r2SCAN+rVV10 predicts that the reaction O-VOCl2* + H2O → O-VOCl(OH)* + HCl (co-reactant's ligand exchange; following O-H* + VOCl3 → O-VOCl2* + HCl; the grafted V is bonded to one O of the surface) on α-cristobalite SiO2(101) with 4.9 single silanols per nm² (1.63 nm² cell) has a ZPE(TS) − ZPE(adsorbed state) of -0.18 eV, a zero-point energy correction to the transition-state energy relative to the separated reactants of -0.07 eV, a ZPE contribution to the adsorption energy of the precursor state before reaction of 0.11 eV and a ZPE correction to the reaction energy, separated reactants → separated products of -0.05 eV. r2SCAN+rVV10 predicts that the etch step (*Si)SiCl3 + *Ge-Cl → *Si-*Ge + SiCl4(g) (SiCl4 leaving, with a neighbour's Cl; once the site has reacted with 2 Cl2) on Si0.5Ge0.5(100)-(2×1), with one Cl on each dimer atom (1.22 nm² cell) (remark: includes the strain of a crowded layer; one random arrangement of the alloy) has a zero-point energy correction to the barrier height of -0.01 eV. r2SCAN+rVV10 predicts that the reaction O-SnMe(NMe2)2* + H2O → O-SnMe(NMe2)(OH)* + HNMe2 (co-reactant's ligand exchange; following O-H* + SnMe(NMe2)3 → O-SnMe(NMe2)2* + HNMe2; the grafted Sn is bonded to two O of the surface) on amorphous InGaZnO4 with 6.9 OH per nm² (1.16 nm² cell) (remark: one patch of a glass that a learned potential made) has a ZPE(TS) − ZPE(adsorbed state) of -0.08 eV, a zero-point energy correction to the transition-state energy relative to the separated reactants of 0.02 eV, a ZPE contribution to the adsorption energy of the precursor state before reaction of 0.10 eV and a ZPE correction to the reaction energy, separated reactants → separated products of 0.08 eV. r2SCAN+rVV10 gives the reaction Si-H* + Hf(NEtMe)4 → Si-Hf(NEtMe)3* + HNEtMe (ligand exchange on a hydrogen-ended surface) on H-covered Si(100)-(2×1) at 1 ML (one H per dimer atom) (1.18 nm² supercell) (remark: crowded by its periodic images) a ZPE(TS) − ZPE(adsorbed state) of -0.03 eV and a zero-point energy correction to the transition-state energy relative to the separated reactants of -0.03 eV. r2SCAN+rVV10 gives the reaction Al(CH3)3(g) → Al(CH3)2* + CH3* (dissociative adsorption) at the two atoms of one dimer (bare As and bare As) on β phase of the clean GaAs(001)-c(4×4) surface (dimer located midway along its block, lateral cell area 1.28 nm²) a ZPE(TS) − ZPE(adsorbed state) of 0.02 eV, a zero-point energy correction to the transition-state energy relative to the separated reactants of 0.06 eV, a ZPE contribution to the adsorption energy of the precursor state before reaction of 0.04 eV and a ΔZPE of reaction (separated reactants → product) of 0.11 eV. r2SCAN+rVV10 predicts that the reaction PH2* → PH* + H* (decomposition of an adsorbed fragment; the group's H moves to a surface Si atom that is three or more bonds from its site, and its P atom bonds to a surface Si atom that is two bonds from its site) at the two atoms of one dimer (Si-PH2 and Si-H) on Si(001)-2×1 surface with a single subsurface C atom beneath the reactive site, otherwise clean (2.36 nm² supercell) has a zero-point correction to the activation barrier (from an intermediate) of -0.11 eV. r2SCAN+rVV10 predicts that the reaction O-H* + HfCl4 → O-HfCl3* + HCl (first ligand exchange) on amorphous Al₂O₃ surface bearing 7.2 OH groups per nm² (1.11 nm² supercell) (remark: one patch of a glass that a learned potential made; other bonds change too; the saddle may be that of another motion) has a ZPE(TS) − ZPE(adsorbed state) of -0.14 eV and a zero-point energy correction to the transition-state energy relative to the separated reactants of -0.12 eV. r2SCAN+rVV10 predicts that the reaction AlMe2* → AlMe* + Me* (further dissociation; following AlMe3 → AlMe2* + Me*; the grafted Al is bonded to three Mo of the surface) on unpassivated Mo(110) surface (1.12 nm² supercell) has a ΔZPE‡ of -0.01 eV and a ΔE_ZPE of the reaction of 0.00 eV. r2SCAN+rVV10 gives the etch step (*N)2(*NH)Si(NH2) + HF(g) → (*N)2(*NH)SiF + NH3(g) (HF replacing NH2) on amorphous Si3N4 with 4.3 NH2 and 4.3 NH per nm² (at the Si that starts bonded to N at 1.71, N at 1.71, N at 1.81 and N at 1.85 Å, whose 1.71 Å bond breaks, 1.16 nm² cell) (remark: one patch of a glass that a learned potential made; one site of one small amorphous model; other bonds change too; the surface is metastable, as it has a lower form) a zero-point correction to the activation barrier (from an intermediate) of -0.09 eV and a ZPE correction to the transition-state energy relative to the separated reactants of 0.13 eV. r2SCAN+rVV10 predicts that the reaction SiCl2(g) + H* → SiHCl2* (insertion in a surface bond) at a surface Si atom on H-terminated Si₀.₇₅Ge₀.₂₅(001)-(2×1) at the in-plane lattice parameter of Si (−1.0% strain) (2.36 nm² supercell) (remark: one random arrangement of the alloy) has a ZPE(TS) − ZPE(adsorbed state) of -0.02 eV, a zero-point energy correction to the transition-state energy relative to the separated reactants of 0.00 eV, a ZPE contribution to the adsorption energy of the precursor state before reaction of 0.01 eV and a ΔZPE of reaction (separated reactants → product) of 0.07 eV. r2SCAN+rVV10 predicts that the reaction O-H* + SiCl4 → O-SiCl3* + HCl (first ligand exchange) on hydroxylated anatase TiO₂(001) surface with a terminal OH density of 4.7 nm⁻² (1.28 nm² supercell) (remark: a more strongly bound state lies off this path; the saddle covers only part of the step) has a ZPE(TS) − ZPE(adsorbed state) of 0.03 eV. r2SCAN+rVV10 predicts that the reaction Sn (adatom) + Ga (top layer) → Sn (top layer) + Ga (adatom) (an adatom's exchange into the top layer) on clean (110) surface of GaAs (1.35 nm² supercell) has a ΔZPE‡ of -0.02 eV and a ΔE_ZPE of the reaction of -0.01 eV. r2SCAN+rVV10 predicts that the ligand transfer F* + BCl3 → Cl* + BFCl2, which hands Cl to a top Al atom (originally bonded to 5 F) on five-coordinate site of α-AlF₃(01-12) (1.92 nm² supercell) (remark: the saddle may be that of another motion) has a ΔE_ZPE for the barrier measured from the adsorbed state of 0.00 eV and a zero-point energy correction to the transition-state energy, relative to the separated reactants of 0.04 eV. r2SCAN+rVV10 gives the reaction AsH3(g) → AsH2* + H* (dissociative adsorption) at the two atoms of one dimer (bare Ge and bare Ge) on clean Ge(001)-2×1 (2.56 nm² cell) a ZPE(TS) − ZPE(adsorbed state) of -0.09 eV, a zero-point energy correction to the transition-state energy relative to the separated reactants of -0.03 eV, a ZPE contribution to the adsorption energy of the precursor state before reaction of 0.06 eV and a ΔZPE of reaction (separated reactants → product) of 0.05 eV. r2SCAN+rVV10 gives the etch step (*Cl)3(*O)(*OH)HfCl → the surface without it + HfCl4(g) (HfCl4 leaving; once the site has reacted with 4 HCl) on clean (001) facet of m-HfO₂ (1.06 nm² supercell) (remark: it's only for a move to another site; the saddle may be that of another motion; the surface is metastable, as it has a lower form) a zero-point correction to the activation barrier (from an intermediate) of 0.00 eV. r2SCAN+rVV10 gives the ligand transfer Cl* + Hacac → acac* + HCl, which hands acac to a top Mg atom (originally bonded to 5 Cl) on (10-14) surface of MgCl₂ (1.56 nm² supercell) (remark: the saddle may be that of another motion) a ΔE_ZPE for the barrier measured from the adsorbed state of -0.12 eV and a zero-point energy correction to the transition-state energy, relative to the separated reactants of -0.11 eV. r2SCAN+rVV10 gives the etch step *TiF3 + *F → TiF4(g) (the Ti is an adatom, and takes F from the terrace) on Ti(0001) with a terrace F density of 0.8 per nm² (1.19 nm² supercell) (remark: r2SCAN+rVV10's magnetism here may be an artefact) a zero-point energy correction to the barrier height of -0.02 eV and a zero-point energy correction to the reaction energy, products separated of -0.01 eV. r2SCAN+rVV10 gives the reaction MoCl5 → MoCl4* + Cl* (dissociative adsorption) on bare Cu(111) (0.88 nm² cell) a ZPE(TS) − ZPE(adsorbed state) of -0.01 eV, a zero-point energy correction to the transition-state energy relative to the separated reactants of -0.01 eV, a ZPE contribution to the adsorption energy of the precursor state before reaction of 0.00 eV and a ΔZPE of reaction (separated reactants → product) of 0.00 eV. r2SCAN+rVV10 predicts that the reaction Cl* + H* → HCl(g) (recombinative desorption) at the two atoms of one dimer (Si-Cl and Sn-H) on otherwise unpassivated Si(001)-(2×1) (2.36 nm² supercell) has a ΔZPE‡ of -0.08 eV and a zero-point vibrational energy (ZPVE) correction to the reaction energy for forming the separated products of -0.05 eV. r2SCAN+rVV10 gives the etch step *RuOF2 + *F → RuOF3(g) (the Ru is an adatom, and takes F from the terrace) on Ru(0001) with a terrace F density of 1.0 per nm² (1.01 nm² supercell) (remark: a structure isn't fully relaxed) a zero-point energy correction to the barrier height of -0.01 eV. r2SCAN+rVV10 gives the reaction Ga (second layer) + Si (top layer) → Ga (top layer) + Si (second layer) (direct exchange between the top two layers; the two bonded atoms swap places directly, with no adatom or vacancy to help) on clean silicon (001) surface with a 2×1 reconstruction (2.36 nm² supercell) (remark: a bare dimer is flat rather than buckled in some state; its electronic state is in doubt) a ΔZPE‡ of -0.04 eV. r2SCAN+rVV10 predicts that the reaction Sb (second layer) + Si (top layer) → Sb (top layer) + Si (second layer) (direct exchange between the top two layers; the two bonded atoms swap places directly, with no adatom or vacancy to help) on clean Si(001)-2×1, strained by −3.0% in its plane (2.22 nm² cell) has a ΔZPE‡ of -0.03 eV and a ΔE_ZPE of the reaction of 0.02 eV. r2SCAN+rVV10 predicts that the etch step *Al + *Br → AlBr(g) (the Al is an adatom, and takes Br from the terrace) on NiAl(110) bearing 1.1 Br per nm² on the terrace (0.92 nm² supercell) has a zero-point energy correction to the barrier height of 0.00 eV and a zero-point energy correction to the reaction energy, products separated of -0.03 eV. r2SCAN+rVV10 predicts that the etch step HF(g) → F (on 1 Al) + H (on 1 Al and 2 Ru) (HF breaking its H-F bond) on unpassivated RuAl(110) surface (1.00 nm² supercell) (remark: r2SCAN+rVV10's magnetism here may be an artefact) has a ΔE_ZPE for the barrier measured from the adsorbed state of -0.11 eV, a zero-point energy correction to the transition-state energy, relative to the separated reactants of -0.08 eV, a zero-point energy contribution to the adsorption energy prior to reaction of 0.03 eV and a ΔZPE of reaction (separated reactants → product) of -0.02 eV. r2SCAN+rVV10 gives the etch step *WF4 + *F → WF5(g) (the W is an adatom, and takes F from the terrace) on W(110) with 3.5 F per nm² on its terrace (1.13 nm² cell) (remark: the reference surface isn't in its lowest form; the surface rearranged as it relaxed) a zero-point energy correction to the barrier height of 0.02 eV. r2SCAN+rVV10 predicts that the reaction H* + H* → H2(g) (recombinative desorption) at neighbouring atoms of two dimers in one row (Ge-H and Ge-H) on H-covered Ge(001)-(2×1) with one Sb atom as the other half of the first atom's dimer (no hydrogen adsorbed on antimony, 2.56 nm^2 supercell) has a ΔZPE‡ of -0.07 eV and a zero-point vibrational energy (ZPVE) correction to the reaction energy for forming the separated products of -0.14 eV. r2SCAN+rVV10 predicts that the reaction PH3(g) + CH3* → PH2* + CH4(g) (exchange with a surface group; the molecule's H atom bonds to the surface group's C atom, and the rest of the molecule stays on the surface) at a surface Al atom on otherwise uncovered (110) surface of AlAs (next to an H-covered As atom, in-plane cell area 1.36 nm²) has a ZPE(TS) − ZPE(adsorbed state) of -0.08 eV, a zero-point energy correction to the transition-state energy relative to the separated reactants of 0.00 eV, a ZPE contribution to the adsorption energy of the precursor state before reaction of 0.08 eV and a ZPE correction to the reaction energy, separated reactants → separated products of 0.06 eV.